Simulation summary

| Compound | Space group | Theory | Calculated minimum vertical gap between the valence and conduction bands [eV] |
|---|---|---|---|
| CsBiHf2O6 | R3m | HSE06 | 5.09 |